Co₇Fe₂Si₃ (space group Immm, No. 71); r²SCAN; electronic DOS in a window of about ±0.4 eV centered on the Fermi energy 0.288 states/eV per atom; DOS spin polarization near EF 15.34 %; GH 118.0 GPa; Hill Young's modulus EH 303.6 GPa; highest spin moment of any atom 3.023 Bohr magnetons; E_mix (ref. Fe₃Si and Co₃Si, both Fm3̄m) -136.7 meV per atom
Al₆Sc₂Y(101̄0) surface (space group P6/mmm, No. 191), 13.4 Å thick layer; HSE (remark: doubtful: it includes the strain energy of another functional's geometry); specific surface energy 1.3 J/m²
RbK₃Cl₈F₄ (space group I4/mmm, No. 139); HSE12 (remark: doubtful: it includes the strain energy of another functional's geometry); E_mix (ref. RbCl₂F and KCl₂F, both P4/mmm) 1.346 meV per atom
V₆Ge₂P (space group P31m, No. 157), neutral antisite vanadium on the Ge sublattice, 27-atom supercell, referenced to the pure elements; GGA-PBEsol; E_f 1.4 eV
MgSbSe2I (space group C2/m); vdW-DF3-opt1 (remark: doubtful: it includes the strain energy of another functional's geometry); E_form -0.8 eV/atom
Ga₂NAs (space group Pm, No. 6); HISS; electronic DOS in a window of about ±0.4 eV centered on the Fermi energy 0.046 states/eV per atom
V8Cr (space group I4/mmm), (101) surface, 11.1 Å film; HSE; theoretical band gap Eg 0.0 eV
Ga₉Co₂Ba (space group P6/mmm, No. 191), neutral N interstitial (Nᵢ), simulation box of 24 atoms; HSE; electronic DOS in a window of about ±0.4 eV centered on the Fermi energy 0.205 states/eV per atom
ZnRu₂Ba₃O₉ (space group P3̄m1, No. 164), neutral O vacancy (V_O) (next to 2 Ru), simulation box of 30 atoms; r2SCAN-L (remark: doubtful: the average over energy may be far from the value at the Fermi level itself, and can even change the other way); electronic DOS in a window of about ±0.4 eV centered on the Fermi energy 0.675 states/eV per atom
WTaS₂Te₂ (space group P6̄m2, No. 187), Nb on the Ta site (Nb_Ta), doped with 25% niobium; r2SCAN+D3(BJ) (remark: doubtful: the cells may differ in a second way, such as a distortion that only some of them made, so their differences needn't come from the stated change); a-axis lattice constant 3.413 Å; length of lattice vector c 13.18 Å; mean distance between the dopant and its 6 nearest neighbours 2.497 Å; relative change in volume per atom 0.108 %
TiS₃ (space group P2₁/m, No. 11), Co on the Ti site (Co_Ti), doped with 25% cobalt; LDA; theoretical energy separation between the highest filled and lowest empty states 0.061 eV
CoRhSrSi₂ (space group I4̄m2, No. 119); PET-OMat-S (machine-learned potential); average volume per atom 17 Å3/atom
Pb₂SrF₆(100) surface (space group Immm, No. 71), 8.3 Å thick layer; HSE; specific surface energy 0.3 J/m²
ScPd2In2 (space group P-3m1), (10-10) surface, 11.8 Å film; GGA-PBEsol; E_vac − EF 4.5 eV
ZnSnSrSb₂ (space group Cmc2₁, No. 36); r²SCAN; E_form -0.5 eV/atom
Pd₁₀TiZr₅ (space group I4mm, No. 107); r²SCAN; average volume per atom 17 Å3/atom
HfBaN₂ (space group P4/nmm, No. 129), Ta on the Hf site (Ta_Hf), site fraction 1/8; GGA-PBEsol (remark: doubtful); cell spin magnetic moment 0.406 Bohr magnetons; highest spin moment of any atom 0.039 Bohr magnetons
SnAu₄Sr (space group F4̄3m, No. 216), neutral antisite Au on the Sn sublattice (Au_Sn), 24-atom supercell, referenced to the pure elements; HSE (remark: doubtful: it includes the strain energy of another functional's geometry); E_f 0.3 eV
SnK₂SeTe (space group P2₁/m, No. 11); HSE; theoretical band gap Eg 1.2 eV
CdZn₂CuTiMg₂Si₂ (space group Amm2, No. 38); GGA-PBEsol; average volume per atom 16 Å3/atom
Na6AsBi (space group P-6m2); GGA-PBEsol; average volume per atom 28 Å3/atom
Zn₃HgS₂Se₂ (space group Pmm2, No. 25); DD-r2SCANH+SOC; theoretical band gap Eg 1.9 eV
AsSeCl (space group P2₁/m, No. 11), two-dimensional (2D) nanosheet, 1 monolayer; GW (G0W0 from PBEsol); theoretical band gap Eg 2.4 eV
MoW₅N₆ (space group P3m1, No. 156), Ta on the W site (Ta_W) (site 5 of 5), site fraction 1/20; GGA-PBEsol; substitutional energy -1.0 eV
TiPdGe (space group P-6m2), (11-20) surface, 10.6 Å film; LDA; electronic DOS in a window of about ±0.2 eV centered on the Fermi energy 0.783 states/eV per atom
Y₄CaBaO₈ (space group F4̄3m, No. 216); GGA-PBEsol; static relative permittivity 15
InAuTi₄C₂ (space group P6̄m2, No. 187); r²SCAN; electronic DOS in a window of about ±0.4 eV centered on the Fermi energy 0.561 states/eV per atom
NiCoW₂ (space group C2/m, No. 12); GGA-PBEsol; vt (polycrystal) 2.164 km s⁻¹; Debye temperature ΘD from the average sound velocity 307.7 K
Rb3AuSn4 (space group Pmmn), (001) surface, 13.1 Å film; GGA-PBEsol; E_vac − E_VBM 3.1 eV
Ti₂HfN (space group Cmmm, No. 65), Cr on the Ti site (Cr_Ti), site fraction 1/18; GGA-PBEsol; substitutional energy 1.2 eV
MnAs₂F₁₂ (space group P1̄, No. 2), two-dimensional (2D) nanosheet, 2-layer; HSEsol; EA 5.0 eV
CuNi₂PdSc₄ (space group R3̄m, No. 166), neutral Pd vacancy (V_Pd), simulation box of 32 atoms; LDA; electronic DOS in a window of about ±0.4 eV centered on the Fermi energy 0.785 states/eV per atom